DFT results

B2 MgSc by r2SCAN -> enthalpy of formation -0.06 eV atom⁻¹
1T-Se₂Sn, free-standing 2D crystal, 1 layer by PET-OMat-S+D3(BJ) (machine-learned potential) -> enthalpy of formation -0.29 eV atom⁻¹
monoclinic CoGe by r2SCAN (remark: doubtful: it includes the strain energy of another functional's geometry) -> enthalpy of formation -0.06 eV atom⁻¹
ordered InSe₀.₇₅S₀.₂₅ in No. 221 by LDA -> enthalpy of formation -0.48 eV atom⁻¹
LiNaNbO₆Ta in No. 5 by PW91 (remark: doubtful: it includes the strain energy of another functional's geometry) -> enthalpy of formation -2.63 eV atom⁻¹
HfO₈Ti₂Zr in No. 2 by revPBE (remark: doubtful: it includes the strain energy of another functional's geometry) -> enthalpy of formation -3.04 eV atom⁻¹
Al4In2P3As3 in Cm by PET-OMat-S (machine-learned potential) -> enthalpy of formation -0.42 eV atom⁻¹
orthorhombic Te₂W, free-standing 2D crystal, 1 layer by r2SCAN+rVV10 (remark: doubtful: it includes the strain energy of another functional's geometry) -> enthalpy of formation -0.03 eV atom⁻¹
AlGaIn₂P₄ in No. 111 by r2SCAN -> enthalpy of formation -0.48 eV atom⁻¹
GeSc2Se2Te2 in Imm2 by PBE (remark: doubtful: it includes the strain energy of another functional's geometry) -> enthalpy of formation -0.94 eV atom⁻¹
AlCu₂InO₄ in No. 12 by WC (remark: doubtful: it includes the strain energy of another functional's geometry) -> enthalpy of formation -1.56 eV atom⁻¹
Mo₃N₂Ti in No. 44 by PBE -> enthalpy of formation -0.60 eV atom⁻¹
LaNiSiZn in No. 65 by PBE -> enthalpy of formation -0.58 eV atom⁻¹
Al₃NiRu₂ in No. 65 by MACE-MPA-0 (machine-learned potential) -> enthalpy of formation -0.72 eV atom⁻¹
PtSiV in No. 194 by PBEsol -> enthalpy of formation -0.59 eV atom⁻¹
W3MoSe8 in Pm by optB86b-vdW (remark: doubtful: it includes the strain energy of another functional's geometry) -> enthalpy of formation -0.48 eV atom⁻¹